Simulation summary

| Crystal | Symmetry | System | Theory | Remark | Result |
|---|---|---|---|---|---|
| gas-phase dissociative ionization e⁻ + Hdmamp → (CH3)2NCHC(CH3)2OH⁺ + H + 2 e⁻ | - | parent molecule: 1-dimethylamino-2-methyl-2-propanol | ωB97M-V//ωB97X-D3(BJ) | - | thermochemical threshold energy at 0 K 9.04 eV |
| Rb$_{2}$Au$_{3}$Tl | Pmma, no. 51 | r²SCAN geometry, a < b < c setting | HSE06 + Boltzmann transport with a constant mean free path | the same calculation in r2SCAN missed its lab check; the mean Hall coefficient's sign depends on the scattering that is assumed; so anisotropic that a polycrystal's value can lie far from the mean | ordinary weak-field Hall coefficient at 295 K (negative if electron-like) (field along a) -90.4 ×10⁻¹⁰ m³/C; ordinary weak-field Hall coefficient at 295 K (negative if electron-like) (field along b) 48.9 ×10⁻¹⁰ m³/C; ordinary weak-field Hall coefficient at 295 K (negative if electron-like) (field along c) 22.6 ×10⁻¹⁰ m³/C; ordinary weak-field Hall coefficient at 295 K (negative if electron-like) (averaged over directions) -6.29 ×10⁻¹⁰ m³/C |
| bare Cu(111) | - | reaction HfCl4 → HfCl3* + Cl* at a full inhibitor layer of pivalic acid (bound by tBuCOOH → C5H9O2* + ½ H2; 3.4 per nm²), 1.48 nm² cell, gas at 10 Pa | transition-state theory on r2SCAN+rVV10 | not checked against measurements; from a constrained structure, not a true saddle; the inhibitors move aside, over an unknown barrier; the top may be a constrained point on the way into the layer; with estimated vibrations | Arrhenius activation energy of the reaction from the adsorbed state (250 °C) 0.88 eV; log10 of the prefactor of the reaction from the adsorbed state in s⁻¹ (250 °C) 12.1; log10 of the rate constant of the reaction from the adsorbed state in s⁻¹ (250 °C) 3.6; log10 of the reverse rate constant in s⁻¹ (250 °C) -8.7; log10 of the reaction probability per collision (250 °C) -10.6 |
| vacuum-separated ZrO$_{2}$ (011) slab containing 8 cation planes and constructed from the non-centrosymmetric orthorhombic structure (space group Pca2_1) | - | polar c axis, 1×2 supercell, 3 OH⁻ adsorbed on the positive surface and as many H⁺ on the negative surface per 76 Å² cell | r2SCAN+rVV10 | not checked against measurements; it may have no barrier to the lower form; only metastable | mean cation Bader charge in cation layer 1 (counted from the polarization's positive face) 2.62 e; mean cation Bader charge in cation layer 2 (counted from the polarization's positive face) 2.68 e; mean cation Bader charge in cation layer 3 (counted from the polarization's positive face) 2.68 e; mean cation Bader charge in cation layer 4 (counted from the polarization's positive face) 2.68 e; mean cation Bader charge in cation layer 5 (counted from the polarization's positive face) 2.68 e; mean cation Bader charge in cation layer 6 (counted from the polarization's positive face) 2.67 e |
| amorphous Si3N4 with 4.3 NH2 and 4.3 NH per nm² | - | reaction Mo(CO)6 → Mo(CO)5* + CO at a full inhibitor layer of butanoic acid (bound by nPrCOOH + NH2* → C4H7O2* + NH3; 4.3 per nm²), 1.16 nm² cell, gas at 10 Pa | transition-state theory on rev-vdW-DF2//r2SCAN+rVV10 | not checked against measurements; its edge-sharing tetrahedra may be unusually reactive; one patch of a glass that a learned potential made; the slab has a lower form; with estimated vibrations | log10 of the rate constant of the reaction from the adsorbed state in s⁻¹ (250 °C) -12.8 |
| Ba2MgIr4Ge4 | Cmcm | r2SCAN structure, axes b < a < c | PBEsol + Boltzmann transport with a constant mean free path | the same calculation in r2SCAN missed its lab check; so anisotropic that a polycrystal's value can lie far from the mean | apparent carrier density from the size of the mean Hall coefficient at 295 K 0.748 ×10²² cm⁻³; Hall mobility at 295 K per nm of mean free path 2.47 cm²/(V s) |
| an extra Cu atom in hydrogenated amorphous silicon carbide (SiC:H) with 42% H | - | Fermi level at mid-gap | HSE06 on r2SCAN geometries | not checked against measurements; the glass is a bond-switching model; no lower charge was tried | most stable charge state -1 e |
| otherwise clean silicon (001) surface with (2×1) terraces separated by rebonded SB steps | - | reaction CH3* + H* → CH4(g) (recombinative desorption) at two neighbouring rebonded atoms at a step's foot (Si-CH3 and Si-H), A = 4.73 nm² per surface cell | transition-state theory on HSE06-D3(BJ)//r2SCAN+rVV10 | r2SCAN+rVV10 missed its lab check on barriers; a structure isn't fully relaxed; its electronic state is in doubt; the steps were kept buckled, though a level form with spins is lower in some methods | log10 of the rate constant of crossing the barrier in s⁻¹ (400 °C) -7.5; log10 of the rate constant of crossing the barrier in s⁻¹ (600 °C) -2.7; log10 of the rate constant of crossing the barrier in s⁻¹ (800 °C) 0.3; log10 of the rate constant of crossing the barrier in s⁻¹ (1000 °C) 2.4 |
| a-InGaZnO (In:Ga:Zn = 3:1:2) | - | Ga atom (with a share of the trapped electrons; neighbours O at 1.86, 1.88 and 1.97 Å; nearest metal In at 2.61 Å; 4.73 Å from the defect) at interstitial H (charge -1; as a hydroxyl; nearest metals In at 2.3 Å, In at 2.4 Å, In at 2.4 Å, In at 2.8 Å and In at 2.9 Å) | r2SCAN meta-GGA | such values missed their lab check; a learned potential made the glass; it may ionize in a larger cell; metals trap two of the electrons, and in HSE06 such forms are almost never as stable as charge +1; the sign means little, as η is near 1 | quadrupole coupling C_Q of ⁷¹Ga 16.4 MHz; field-gradient asymmetry η 0.94 |
| the reactant complex of the gas-phase insertion Ni(tmeda)Cl2 + SiH2 → Ni(SiH2Cl)(tmeda)Cl | - | triplet; tmeda: tetramethylethylenediamine | r2SCAN-D4//ωB97X-D3(BJ) | not checked against measurements | enthalpy at 298 K relative to the separated reactants -137.0 kJ/mol |
| Al$_{8}$Mo$_{3}$ | C2/m, no. 12 | antisite disorder, degree of long-range order η = 0.75, 1 for perfect order, 0 for a random alloy | DFT (PBEsol) | a cell changed shape, which a film might not allow | shortest distance from Mo to the nearest Mo 2.45 Å; shortest distance from Mo to the nearest Al 2.47 Å; shortest distance from Al to the nearest Al 2.56 Å |
| gaseous SiEtF3 | - | name: ethyltrifluorosilane | binary-encounter-Bethe (BEB) theory on Hartree-Fock orbitals with an ωB97M-V threshold | not checked against measurements | peak total electron-impact ionization cross section 9.79 Å²; electron energy at the peak of the ionization cross section 96 eV |